Calculated properties

nitrogen substituting for oxygen in amorphous indium zinc oxide with In:Zn = 1:2, Fermi level at the conduction-band minimum, relative to ½N2 and ½O2 by r2SCAN (remark: a learned potential made the glass; not checked against measurements, and a related check on crystals missed) -> σ(E_f) over sites, q = +1 0.39 eV
β-Si3N4(0001) with a mixed termination of 6.0 NH2 nm⁻² and 6.0 NH nm⁻², etch step (*N)SiF3 + HF(g) + MeOH(g) → *NH + CH3OH(g) + SiF4(g) (HF breaking the last Si-N back bond, with MeOH as the proton's relay; once the site has reacted with 2 HF; the site also has a dative bond), lateral cell size: 1.50 nm² by r²SCAN+rVV10 (remark: the reference surface relaxed to a lower form) -> change in zero-point energy on co-adsorption of the two molecules before they react 0.12 eV, ZPE correction to the reaction energy (separated reactants → separated products) 0.09 eV